Simulation summary

Ag2Ta8O21 (C2/m) was studied in PBEsol, where its calculated largest gap near EF equals 2.230 eV and its calculated ε(lowest unoccupied) − ε(highest occupied) equals 2.230 eV. Within HSE06@PBE, the neutral point defect Va(Se) (next to 2 Bi and 1 Sb) in a sheet of BiSbSe2Te (20-atom supercell) is found to have a calculated largest gap near EF of 0.645 eV and a calculated ε(lowest unoccupied) − ε(highest occupied) of 0.645 eV.